Simulation summary

## subsurface interstitial O under the ferromagnetic Co(0001) surface, the most weakly bound atom of an adsorbed layer of 4.2 O atoms/nm² (2 per cell), with the others left on the surface, most stable site 2.15 to 4.3 Å deep
rev-vdW-DF2 results
vibrational frequency of O in the fixed host (lowest of three modes): 470 cm⁻¹
vibrational frequency of O in the fixed host (middle of three modes): 487 cm⁻¹
vibrational frequency of O in the fixed host (highest of three modes): 494 cm⁻¹

## added oxygen atom in amorphous Ni$_{60}$Nb$_{40}$, in one cell, at the most stable site, with nearby atoms Nb 2.07, Nb 2.07, Nb 2.10, Nb 2.27, Nb 2.45 Å away
r²SCAN results
remark: a learned potential made the glass
vibrational frequency of O in the fixed host (lowest of three modes): 252 cm⁻¹
vibrational frequency of O in the fixed host (middle of three modes): 428 cm⁻¹
vibrational frequency of O in the fixed host (highest of three modes): 575 cm⁻¹

## added oxygen atom in amorphous Ta$_4$N$_5$, in one cell, at the most stable site, with nearby atoms Ta 2.13, Ta 2.15, Ta 2.25, Ta 2.33, N 2.44 Å away
r²SCAN results
remark: a most stable site has a host atom moved to another place, and a lower one may have been missed; a learned potential made the glass
vibrational frequency of O in the fixed host (lowest of three modes): 341 cm⁻¹
vibrational frequency of O in the fixed host (middle of three modes): 400 cm⁻¹
vibrational frequency of O in the fixed host (highest of three modes): 523 cm⁻¹

## interstitial O in the subsurface of Si/Ti-terminated TiSi(210), axes b < c < a, the most weakly bound atom of an adsorbed layer of 5.1 O atoms/nm² (5 per cell), with the others left on the surface, most stable site 2.15 to 4.3 Å deep
rev-vdW-DF2 results
vibrational frequency of O in the fixed host (lowest of three modes): 324 cm⁻¹
vibrational frequency of O in the fixed host (middle of three modes): 357 cm⁻¹
vibrational frequency of O in the fixed host (highest of three modes): 542 cm⁻¹

## interstitial oxygen impurity just beneath the (10-11) face of ruthenium, the most weakly bound atom of an adsorbed layer of 4.5 O atoms/nm² (3 per cell), with the others left on the surface, most stable site 2.15 to 4.3 Å deep
rev-vdW-DF2 results
vibrational frequency of O in the fixed host (lowest of three modes): 594 cm⁻¹
vibrational frequency of O in the fixed host (middle of three modes): 615 cm⁻¹
vibrational frequency of O in the fixed host (highest of three modes): 724 cm⁻¹

## interstitial oxygen impurity just beneath the (111) face of palladium, the most weakly bound atom of an adsorbed layer of 10.1 O atoms/nm² (6 per cell), with the others left on the surface, most stable site 2.15 to 4.3 Å deep
rev-vdW-DF2 results
vibrational frequency of O in the fixed host (lowest of three modes): 494 cm⁻¹
vibrational frequency of O in the fixed host (middle of three modes): 508 cm⁻¹
vibrational frequency of O in the fixed host (highest of three modes): 515 cm⁻¹